Calculations on an O atom (bonded to 2 Ga and 1 Zn; 3.52 Å from the defect) at interstitial H (charge +1; as a hydroxyl; nearest metals Zn at 2.2 Å, Zn at 2.5 Å, Zn at 2.5 Å, In at 2.7 Å and Zn at 3.1 Å) in amorphous In-Ga-Zn oxide (In:Ga:Zn = 1:1:2) with r2SCAN meta-GGA (remark: such values missed their lab check; a learned potential made the glass) yield a quadrupole coupling C_Q of ¹⁷O of 4.54 MHz and a field-gradient asymmetry η of 0.73. With r2SCAN meta-GGA, we obtain for an O atom (bonded to 2 Ga and 2 Zn; to 1 Ga and 2 Zn without the defect; 2.97 Å from the defect) at interstitial H (charge -1; as H on metal; nearest metals Zn at 1.7 Å, Zn at 1.8 Å, Ga at 3.0 Å, Ga at 3.0 Å and Zn at 3.2 Å) in amorphous form of InGaZnO4 (remark: such values missed their lab check; a learned potential made the glass; usually not the lowest form at this charge) a quadrupole coupling C_Q of ¹⁷O of -3.39 MHz and a field-gradient asymmetry η of 0.25. Calculations on an O atom (bonded to 4 In; 3.52 Å from the defect) at interstitial H (charge -1; as a hydroxyl; nearest metals In at 2.3 Å, Zn at 2.3 Å, In at 2.4 Å, In at 2.5 Å and In at 2.9 Å) in amorphous ternary oxide containing indium and zinc in a mole ratio of 2 to 1 with HSE06 on r²SCAN geometries (remark: such values missed their lab check; a learned potential made the glass; it may ionize in a larger cell; metals trap two of the electrons, and in HSE06 such forms are almost never as stable as charge +1; includes a lasting rearrangement of the glass) yield a quadrupole coupling C_Q of ¹⁷O of -3.39 MHz. Calculations on an O atom (neighbours Ga at 1.88 Å (which has 4 O), Ga at 1.89 Å (4 O), In at 2.27 Å (5 O); 2.92 Å from the defect) at an O vacancy holding one H (charge +1; as H on metal; the missing O was bonded to 2 In and 1 Ga; nearest metals Ga at 1.9 Å, In at 2.2 Å, In at 2.4 Å, Ga at 3.0 Å and Ga at 3.4 Å) in amorphous ternary oxide containing indium and gallium in a mole ratio of 1 to 2 with HSE06 on r²SCAN geometries (remark: such values missed their lab check; a learned potential made the glass) yield a quadrupole coupling C_Q of ¹⁷O of 6.92 MHz and a field-gradient asymmetry η of 0.26.